Simulation summary

* La$_4$SnSe$_3$ in I4/mmm, -1.5% [110] uniaxial strain: PBEsol density of states within about 0.2 eV of the Fermi level 0.442 states/eV per atom, energy relative to the unstrained cell 1.358 meV/atom, uniaxial stress, positive in tension -0.990 GPa
* Mo$_2$GaC MAX phase in P6$_3$/mmc: r2SCAN density of states within about 0.2 eV of the Fermi level 0.537 states/eV per atom